B hopping between interstitial positions in Ta (Im-3m) (highest-energy TS for 3D migration, B neighbors: 4 Ta) was studied in r²SCAN, where its shortest B-Ta interatomic distance equals 2.13 Å, its shortest distance from B to any Ta site of the undistorted host lattice equals 1.85 Å and its site-to-site distance d for the B jump equals 1.65 Å.